Computed values

## tetragonal MgCrRh6 (space group P4/mmm)
r2SCAN results
logarithmic derivative of the magnetic moment with respect to volume: 1.45
bulk modulus −V(∂P/∂V): 214 GPa

## rhombohedral ScHf2Fe9 (space group R-3m)
r2SCAN results
logarithmic derivative of the magnetic moment with respect to volume: 0.85
bulk modulus −V(∂P/∂V): 150 GPa

## tetragonal Mn3Ni12Cu (space group P4/mmm)
r2SCAN results
logarithmic derivative of the magnetic moment with respect to volume: 0.43
bulk modulus −V(∂P/∂V): 197 GPa

## orthorhombic BaVSe2S (space group Amm2)
r2SCAN results
logarithmic derivative of the magnetic moment with respect to volume: 0.26
bulk modulus −V(∂P/∂V): 45.4 GPa

## orthorhombic La3Co (space group Pnma)
r2SCAN results
logarithmic derivative of the magnetic moment with respect to volume: 5.78
bulk modulus −V(∂P/∂V): 30.5 GPa

## monoclinic Y2WCrSi2C (space group Cm)
r2SCAN results
logarithmic derivative of the magnetic moment with respect to volume: 6.57
bulk modulus −V(∂P/∂V): 132 GPa

## tetragonal Ti2AuIn (space group P4/mmm)
r2SCAN results
logarithmic derivative of the magnetic moment with respect to volume: 0.48
bulk modulus −V(∂P/∂V): 127 GPa

## hexagonal Zr6FeAg2 (space group P-62m)
r2SCAN results
logarithmic derivative of the magnetic moment with respect to volume: 5.84
bulk modulus −V(∂P/∂V): 102 GPa

## tetragonal Y2FeAl4Ge2 (space group I4/mmm)
r2SCAN results
logarithmic derivative of the magnetic moment with respect to volume: 2.74
bulk modulus −V(∂P/∂V): 91.4 GPa

## tetragonal BaMnRuP2 (space group I-4m2)
r2SCAN results
logarithmic derivative of the magnetic moment with respect to volume: 1.20
bulk modulus −V(∂P/∂V): 83.0 GPa

## triclinic La2Cu2O5 (space group P-1)
r2SCAN results
logarithmic derivative of the magnetic moment with respect to volume: 0.36
bulk modulus −V(∂P/∂V): 143 GPa

## tetragonal Fe3Pd4Cu (space group P4/mmm)
r2SCAN results
logarithmic derivative of the magnetic moment with respect to volume: 0.26
bulk modulus −V(∂P/∂V): 178 GPa

## Fe2CoInN (space group P4/mmm)
r2SCAN results
logarithmic derivative of the magnetic moment with respect to volume: 0.94
bulk modulus −V(∂P/∂V): 180 GPa

## tetragonal CoMn3N4 (space group I-42m)
r2SCAN results
logarithmic derivative of the magnetic moment with respect to volume: 1.08
bulk modulus −V(∂P/∂V): 161 GPa

## monoclinic Ti3Te4 (space group C2/m)
r2SCAN results
logarithmic derivative of the magnetic moment with respect to volume: 1.59
bulk modulus −V(∂P/∂V): 50.7 GPa

## hexagonal V4GaAlN2 (space group P-6m2)
r2SCAN results
logarithmic derivative of the magnetic moment with respect to volume: 5.65
bulk modulus −V(∂P/∂V): 163 GPa

## Y2TiNbSi2 (space group P-4m2)
r2SCAN results
logarithmic derivative of the magnetic moment with respect to volume: 0.02
bulk modulus −V(∂P/∂V): 99.1 GPa

## Hf2Rh3Sn2 (space group R3m)
r2SCAN results
logarithmic derivative of the magnetic moment with respect to volume: 0.43
bulk modulus −V(∂P/∂V): 169 GPa

## tetragonal ZrTi2In4 (space group I4/mmm)
r2SCAN results
logarithmic derivative of the magnetic moment with respect to volume: 3.80
bulk modulus −V(∂P/∂V): 92.3 GPa

## tetragonal ZnMnGa4S8 (space group P-4)
r2SCAN results
logarithmic derivative of the magnetic moment with respect to volume: 0.03
bulk modulus −V(∂P/∂V): 47.4 GPa

## orthorhombic CoGaAl2 (space group Cmcm)
r2SCAN results
logarithmic derivative of the magnetic moment with respect to volume: 2.71
bulk modulus −V(∂P/∂V): 116 GPa

## orthorhombic Zr2MnIn (space group Pmma)
r2SCAN results
logarithmic derivative of the magnetic moment with respect to volume: 0.78
bulk modulus −V(∂P/∂V): 93.8 GPa

## hexagonal TiMn6Si6 (space group P6/mmm)
r2SCAN results
logarithmic derivative of the magnetic moment with respect to volume: 1.13
bulk modulus −V(∂P/∂V): 172 GPa

## orthorhombic VMnAs2 (space group Pnnm)
r2SCAN results
logarithmic derivative of the magnetic moment with respect to volume: 1.21
bulk modulus −V(∂P/∂V): 78.0 GPa